DFT results

In4PdY5 in #123, (101) facet, 6.9 Å thick by HSEsol → computed energy band gap 0.00 eV
Al2YLa in #123, (110) facet, 20.6 Å thick by DFT (r2SCAN) → electron work function 3.01 eV